* SiBr4 adsorbed on Si-terminated ZrSi2(021) (axes c < a < b): detailed balance with unit sticking on optB88-vdW//rev-vdW-DF2 (remark: the same calculation in rev-vdW-DF2 missed its lab check on binding energies) log10 k_des(200 °C) in s⁻¹ 10.7, log10 k_des(300 °C) in s⁻¹ 11.6, log10 k_des(400 °C) in s⁻¹ 12.3
* amorphous Al2O3 with 7.2 OH per nm², reaction O-H* + AlMe2(OiPr) → O-AlMe2* + iPrOH (AlMe2(OiPr) = isopropoxodimethylaluminium) at a full inhibitor layer of aniline (bound by aniline + OH* → C6H6N* + H2O; 4.5 per nm²), less one molecule per cell,, 1.11 nm² cell, gas at 10 Pa: transition-state theory on rev-vdW-DF2//r2SCAN+rVV10 (remark: not checked against measurements; an unconfirmed saddle; one patch of a glass that a learned potential made; the slab has a lower form; with estimated vibrations) log10(net TOF / s⁻¹) at 150 °C, without competing reactions -6.7, log10(net TOF / s⁻¹) at 250 °C, without competing reactions -6.6, log10(net TOF / s⁻¹) at 350 °C, without competing reactions -6.5
* OH-terminated α-cristobalite SiO2(101) with 4.9 OH nm⁻² as single silanols, reaction O-H* + GeCl4 → O-GeCl3* + HCl (first ligand exchange), 1.63 nm² cell: r2SCAN+rVV10 E_HOMO − E_vac of the slab before the reaction step -8.31 eV, lowest unoccupied eigenvalue of the slab prior to the step (E_vac = 0) -1.60 eV, change in outward dipole moment per cell from the initial surface to the transition state -0.21 e Å
* gas-phase reaction W(O)H4 → W(O)H3 + H: PBE0-D3(BJ) W-H bond distance to the departing ligand in the reactant complex 1.764 Å, total Wiberg-Mayer bond order to the leaving ligand 0.73, relaxed stretching force constant of the bond being broken 205 N/m, Σq_Bader over the atoms of the leaving ligand, reactant state -0.47 e, electronic dissociation energy to unrelaxed fragments 354 kJ mol⁻¹